r²SCAN+D4 run on ZnCdCa2Se4 [R3m, rhombohedral] finished: me* = 0.18 m_0
r²SCAN run on Zn2Hg2CdSe5 [R3m, rhombohedral] finished: me* = 0.04 m_0
AM05 run on Au6As2O6SeS [R3] (remark: doubtful) finished: me* = 0.82 m_0
PBEsol run on SrZrSeO6 [P312] finished: me* = 0.57 m_0
GAM run on In2Mg2Br5Cl [I4/mmm, tetragonal] finished: me* = 0.32 m_0
r²SCAN run on ScKRbF5 [Pmmm, orthorhombic] (remark: doubtful) finished: me* = 3.69 m_0
r²SCAN run on HfCa6Se7S [I4mm, tetragonal] finished: me* = 0.57 m_0
PBEsol run on BaZn2MgSi2O8 [P-3] finished: me* = 0.38 m_0